Simulation summary

1. transition state of the gas-phase ligand exchange Ru(acac)2(CO)2 + BH3 → RuH(acac)(CO)2 + BH2OC(CH3)(CHC(CH3)(O)), singlet path, step 2 of 2; acac: acetylacetonate: ωB97X-D3(BJ) B-O bond distance (bond that forms during the reaction) 1.38 Å, MBO(B–O) for the bond formed during the reaction 1.20
2. first intermediate in the aqueous cleavage of the B-O bond of B(OH)2-OSi(OH)3 (a cluster model of borosilicate glass) by acid hydrolysis with H3O⁺, 2 further explicit waters, etchant at 1 mol/L, associative path; at this point: adduct: B3LYP-D4/C-PCM length of the B–O bond to the leaving group 1.422 Å
3. transition state of the gas-phase ligand exchange Ru(acac)3 + BH3 → RuH(acac)2 + BH2OC(CH3)(CHC(CH3)(O)), doublet path, step 1 of 2; acac: acetylacetonate: ωB97X-D3(BJ) B-O bond distance (bond that forms during the reaction) 1.54 Å, MBO(B–O) for the bond formed during the reaction 0.58
4. second intermediate in the aqueous cleavage of the B-O bond of B(OH)F-OSi(OH)3 (a cluster model of borosilicate glass) by water (helped by NH3), 3 further explicit waters, etchant at 1 mol/L, associative path; at this point: adduct: B3LYP-D4/C-PCM length of the B–O bond to the leaving group 1.453 Å